Within r2SCAN meta-GGA, HgAu<sub>2</sub>F<sub>8</sub> (mercury gold fluoride) (space group P4/mcc) is found to have a bulk modulus of 24 GPa.